Crystal; Space group; System; Functional; Remark; Result
GaHf6Sb2; P-62m; -; DFT (r2SCAN); -; "lattice constant a 7.516 Å; lattice constant c 3.879 Å; density 12.11 g/cm³; mean distance to the nearest neighbour 2.832 Å; shortest distance between two atoms 2.666 Å"
Mo3VS6Se2; P-6m2; -; hybrid DFT (HSE06); -; "density of states within about 0.4 eV of the Fermi level 0.006 states/eV per atom; largest spin moment on one atom 1.270 μB"
VAgF6; C2/m; -; DFT-PBEsol; without LO-TO splitting; highest zone-center phonon 621 cm⁻¹
Mn2GaGe; I4mm; (110) surface, 3.8 Å film; HSE03; -; magnetic moment 1.93 μB per atom
InPd2Zr2Sb; I-42d; -; hybrid DFT (HSE06); -; hole mass (harmonic mean over directions) 0.549 m_e
AlAuNiZr; P-6m2; neutral Zr vacancy defect (8-fold site), 32-atom supercell; hybrid DFT (HSE06); -; density of states within about 0.4 eV of the Fermi level 0.370 states/eV per atom
Al4In4N2AsP5; Imm2; -; PET-MAD-S 1.6 (machine-learned potential); -; "longitudinal speed of sound in a polycrystal 5.684 km/s; transverse speed of sound in a polycrystal 3.112 km/s; elastic Debye temperature 378.3 K"
PtNbS2Se2; Pm; sheet, 1 monolayer; TASK; -; density of states within about 0.2 eV of the Fermi level 0.565 states/eV per atom
Sn3Si5; P3m1; substitutional Al on the Si site (site 4 of 5), 5% Al substitution; DFT (r2SCAN); -; "lattice constant a 4.094 Å; lattice constant c 13.90 Å; mean distance from the doped site to its 4 nearest neighbours 2.526 Å; change in volume per atom 0.635 %"
Si5C; Cmc21; neutral F interstitial defect, supercell of 60 atoms, under carbon-rich conditions; BEEF-vdW; doubtful: it includes the strain energy of another functional's geometry; formation energy -3.09 eV
Pd2Zr3Hf; P4mm; -; DFT (r2SCAN); -; "lattice constant a 3.316 Å; lattice constant c 10.81 Å; density 9.290 g/cm³; mean distance to the nearest neighbour 2.886 Å; shortest distance between two atoms 2.850 Å"
HfGe2(110) surface; Cmcm; 14.7 Å thin film; HLE17; -; work function 3.92 eV